Calculated properties

Formula; Space group; Method; Result
trigonal Cr2S3; -; r²SCAN; "E_VBM − E_VBM(opposite spin) 0.05 eV; absolute difference between majority- and minority-spin CBM energies 0.50 eV"
A15 IrTi3; Pm-3n; r²SCAN; "density of states at the Fermi level with spin-orbit coupling 0.95 per eV per atom; E_coh with spin-orbit coupling 5.71 eV per atom"
CaRuGa; P4/nmm; r²SCAN; "wavelength of the reflectance dip 460 nm; dip reflectance 41 %"
NiO6PbSr3; R-3c; r2SCAN+U; "valence-band hole effective mass within the ab plane 7.2 m_0; hole effective mass along the c axis 7.9 m_0"
Al5MnNiZr; I4mm; r²SCAN; "C_abs/V of a small sphere in water (400–700 nm) 12 μm²/μm³; C_abs/V of a small sphere in water (700–1350 nm) 4.3 μm²/μm³"
InMn8Ti3; Cm; r²SCAN; "Ti 3d orbital occupancy per atom 2.9; mean energy of the filled titanium 3d states measured from the Fermi level -1.44 eV; Mn 3d orbital occupancy per atom 5.7; mean energy of the filled manganese 3d states measured from the Fermi level -2.85 eV; In 5s orbital occupancy per atom 1.3; mean energy of the filled indium 5s states measured from the Fermi level -6.50 eV"
Ba2IrMnO6; Fm-3m; r2SCAN+U; "Ba 5p orbital occupancy per atom 5.9; VBM-referenced center of mass of the occupied Ba 5p partial DOS -11.60 eV; Mn 3d orbital occupancy per atom 5.1; VBM-referenced center of mass of the occupied Mn 3d partial DOS -2.86 eV; Ir 5d orbital occupancy per atom 6.1; VBM-referenced center of mass of the occupied Ir 5d partial DOS -5.52 eV"
AlAuNiZr; P63mc; r²SCAN; "nearest-neighbour bond length d(Ni–Al) 2.51 Å; nearest-neighbour bond length d(Au–Al) 2.62 Å; nearest-neighbour bond length d(Zr–Au) 2.80 Å"